Simulation summary

Crystal	Case	Functional	Remark	Thermochemical threshold E_th(0 K) [eV]
gas-phase electron–AgCl(NH3) collision process yielding the Ag(NH3)⁺ fragment ion, a neutral Cl atom and 2 free electrons	-	B2GP-PLYP-D3(BJ)//ωB97X-D3(BJ)	not checked against measurements	10.01
gas-phase electron–MoO2ClBr collision process yielding the MoO2Br⁺ fragment ion, a neutral Cl atom and 2 free electrons	-	B2GP-PLYP-D3(BJ)//ωB97X-D3(BJ)	not checked against measurements	13.28
gas-phase electron-impact dissociative ionization Sn(SiCl3)Cl3 + e⁻ → SiCl3⁺ + SnCl3 + 2e⁻	-	B2GP-PLYP-D3(BJ)//ωB97X-D3(BJ)	not checked against measurements	10.49
gas-phase electron-impact dissociative ionization e + Rh(CO)3 → Rh(CO)2⁺ + CO + 2e	-	B2GP-PLYP-D3(BJ)//ωB97X-D3(BJ)	not checked against measurements; a ground state's spin is unsure	9.43
dissociative attachment process e + HfH2F2 → F⁻ + HfH2F in the gas phase	-	PBE0-D3(BJ)//ωB97X-D3(BJ)	not checked against measurements; a structure keeps a stray imaginary mode	3.88
dissociative attachment process e + TiH3Cl → H⁻ + TiH2Cl in the gas phase	-	r2SCAN-D4//ωB97X-D3(BJ)	not checked against measurements	1.74
the gas-phase dissociative ionization e⁻ + SiCpH3 → SiCpH2 + H⁺ + 2 e⁻	-	r2SCAN-D4//ωB97X-D3(BJ)	not checked against measurements	17.28
dissociative attachment process e + CH2FBr → Br⁻ + CH2F in the gas phase	-	PBE0-D3(BJ)//ωB97X-D3(BJ)	not checked against measurements	-0.35
gas-phase dissociative ionization e⁻ + InMe(tBu) → In(tBu)⁺ + CH3 + 2 e⁻	-	PBE0-D3(BJ)//ωB97X-D3(BJ)	not checked against measurements	7.46
dissociative attachment process e + SOCl → Cl⁻ + SO in the gas phase	-	CCSD(T)//ωB97X-D3(BJ)	not checked against measurements	-1.27
gas-phase ion-pair formation e⁻ + Sb(OMe)2 → Sb(OMe)⁻ + OCH3⁺ (rearranged) + e⁻	-	ωB97M-V//ωB97X-D3(BJ)	not checked against measurements	8.82
dissociative attachment process e + FeCl2(CO)4 → Cl⁻ + FeCl(CO)4 in the gas phase	-	ωB97M-V//ωB97X-D3(BJ)	not checked against measurements	-0.83
dissociative attachment process e + CFCl2Br → F + CCl2Br⁻ in the gas phase	-	r2SCAN-D4//ωB97X-D3(BJ)	not checked against measurements	2.31
the gas-phase ion-pair formation e⁻ + InFI → InI⁺ + F⁻ + e⁻	-	ωB97M-V//ωB97X-D3(BJ)	not checked against measurements	8.31
the gas-phase dissociative ionization e⁻ + Et2O → OEt⁺ (rearranged) + C2H5 + 2 e⁻	parent molecule: diethyl ether	CCSD(T)//ωB97X-D3(BJ)	-	9.93
the gas-phase dissociative ionization e⁻ + IrH → Ir + H⁺ + 2 e⁻	-	CCSD(T)//ωB97X-D3(BJ)	not checked against measurements; includes a large, rough spin-orbit shift	16.66